| Crystal | Space group | System | Functional | Remark | Result |
|---|---|---|---|---|---|
| Ba6PtS5 | C2/m | - | HSE06+SOC | - | calculated widest gap near the Fermi level 3.320 eV; calculated gap between filled and empty levels 3.320 eV |
| VCr | Imma | (110) facet, 9.4 Å thick film | r²SCAN | - | surface energy 3.39 J/m² |
| HfCoSi | Pnma | neutral Si antisite on the Hf site, 24 atoms/cell | r²SCAN | - | density of states within about 0.4 eV of the Fermi level 0.628 states/eV per atom |
| V₂Sn | I4/mmm | (101) facet, 9.1 Å thick film | r²SCAN | doubtful | density of states within about 0.2 eV of the Fermi level 0.681 states/eV per atom; spin polarisation near the Fermi level 14.66 %; largest spin moment on one atom 2.264 μB |
| Zr₃Rh₂AuAl₃ | P6̄2m | neutral N interstitial defect, 27 atoms/cell | r²SCAN | doubtful: the average over energy may be far from the value at the Fermi level itself, and can even change the other way | density of states within about 0.4 eV of the Fermi level 0.376 states/eV per atom |
| Cs₂PbSn₂Te₄ | C2/m | (010) facet, 4.4 Å thick film | HSE06 | - | calculated band gap 1.37 eV |
| Y₅RuCu₄ | - | (110) thin film, around 7 angstroms thick, outermost copper swapped out for gold | r²SCAN | - | work function 3.53 eV |
| TiVCl6 | C2/m | Ni substituting for V, 1 in 4 | r2SCAN+rVV10 | - | lattice constant a 6.115 Å; lattice constant b 10.59 Å; lattice constant c 5.862 Å; mean distance from the doped site to its 6 nearest neighbours 2.382 Å; change in volume per atom -0.480 % |
| Pt₂ZnSi₂ | C2/m | - | r2SCAN+SOC | - | density of states within about 0.4 eV of the Fermi level 0.250 states/eV per atom |
| NiCN2 | Cmcm | neutral C-on-N antisite, 32-atom cell, from the pure elements | r²SCAN | doubtful: it includes the strain energy of another functional's geometry | formation energy 2.46 eV |
| TaRuCoGa | F4̄3m | (110) facet, 6.4 Å thick film | PBEsol | - | mean distance to the nearest neighbour 2.519 Å; distance between the film's outermost nuclei 4.631 Å; shortest distance between two atoms 2.455 Å |
| elemental ruthenium (Ru) | R3̄m | neutral lattice vacancy (site 1 of 2), 36 atoms/cell | PBEsol | - | density of states within about 0.4 eV of the Fermi level 0.880 states/eV per atom |
| TiAu₂ | I4/mmm | Au-site W, 1 of 18 replaced | optPBE-vdW | - | density of states within about 0.4 eV of the Fermi level 0.645 states/eV per atom; spin polarisation near the Fermi level 5.38 %; net spin moment of the cell 0.853 μB; largest spin moment on one atom 0.307 μB |
| Cd₄AsSe₂I | I4̄2m | - | r²SCAN | - | lattice constant a 6.280 Å; lattice constant c 12.63 Å |
| Mg₂PbS₃ | P3̄m1 | - | PET-OMat-S (machine-learned potential) | - | shear modulus (Hill average) 40.11 GPa; Young's modulus (Hill average) 99.83 GPa; elastic constant C11 111.5 GPa; elastic constant C12 39.23 GPa; elastic constant C13 39.44 GPa; elastic constant C33 128.1 GPa |
| CaAuBi2 | I4/mmm | (100) surface, 4.7 Å film | HSE06 | doubtful | work function 3.92 eV |
| ZrCoC | P-62m | (10-10) surface, 20.6 Å film | LDA | - | net magnetic moment 0.12 μB per atom |
| Mg₄In₄Sn | I4/mmm | - | PBEsol | without LO-TO splitting | highest zone-center phonon frequency 216 cm⁻¹ |
| Hf₂InB₂ | Cmmm | (110) facet, 6.1 Å thick film | MS0 | - | work function 3.58 eV |
| InGeTe₃ | R3̄ | free-standing 2D crystal, number of layers: 2 | LDA | - | electron affinity 4.78 eV |
| double perovskite NaBa₂O₆I | - | - | WC | - | shear modulus (Hill average) 55.71 GPa; Young's modulus (Hill average) 137.0 GPa; elastic constant C11 166.9 GPa; elastic constant C12 43.31 GPa; elastic constant C44 51.98 GPa; Poisson's ratio (Hill average) 0.230 |
| PtAgBi₂ | P3̄m1 | - | PBEsol | - | density of states within about 0.4 eV of the Fermi level 0.392 states/eV per atom |
| BeCN₂ | I4̄m2 | (100) facet, 14.8 Å thick film | PBEsol | - | surface energy 0.49 J/m² |
| RbCsAu4AsP | F222 | - | PET-OMAD-S (machine-learned potential) | doubtful: it relaxed to a cell whose proportions differ from the given one's by over 8% | energy of mixing from RbCsAu4P2 and RbCsAu4As2 in the I-4m2 structure 2.481 meV/atom |